Simulation summary

1. monoclinic hafnia, Al_{Hf}–H_{i} center, total spin moment of 1 μB in the +1 charge state and 0 μB in the 0 charge state: HSE06 + one-dimensional multiphonon theory (remark: the same atoms are lower as another defect; the host also self-traps holes; from an extrapolated curve; such values missed their lab check badly, and real capture can be far faster) σ_p (direct multiphonon, 300 K, q = 0) 4.4e-16 cm², σ_p (direct multiphonon, 150 K, q = 0) 2.6e-16 cm², σ_p (direct multiphonon, 450 K, q = 0) 6e-16 cm², hole capture coefficient C_p at 300 K by direct multiphonon capture, initial charge state 0 2.9e-09 cm³/s, activation energy of the hole capture cross section near 300 K for charge state 0 0.02 eV
2. hexagonal gallium(III) nitride, point defect K_{Ga}, total spin moment of 1 μB in the -1 charge state and 0 μB in the -2 charge state: r²SCAN + one-dimensional multiphonon theory with HSE06 coupling (remark: from an extrapolated curve; other routes probably dominate; such values missed their lab check badly, and real capture can be far faster) σ_p (direct multiphonon, 300 K, q = -2) 2.7e-18 cm²
3. 4H-silicon carbide, Cl_{C}–V_{C} center, C(h)–C(h) pair, M = 0 μB (q = +1), M = 1 μB (q = 0): HSE06 + one-dimensional multiphonon theory (remark: from an extrapolated curve; near or past the s-wave limit, so it only shows fast capture; such values missed their lab check badly, and real capture can be far faster) electron trapping cross-section at 300 K, direct multiphonon mechanism, trap charge +1 before capture 1.1e-13 cm², electron trapping cross-section at 150 K, direct multiphonon mechanism, trap charge +1 before capture 2.2e-13 cm², electron trapping cross-section at 450 K, direct multiphonon mechanism, trap charge +1 before capture 8.1e-14 cm², direct multiphonon electron capture coefficient at 300 K for the defect in charge state +1 2.2e-06 cm³/s, apparent activation energy for thermally activated electron capture, from σ_n(T) near 300 K, capture at charge +1 -0.02 eV